First-principles data

zinc blende mercury telluride was studied in r2SCAN+rVV10, where its formation energy equals -0.17 eV/atom. Experiment gives it a formation enthalpy of -7.6 kcal/mol (298 K).
Within r2SCANh, PZT 50/50 (Pb2ZrTiO6) (space group I4mm, No. 107) is found to have a formation energy of -2.62 eV/atom.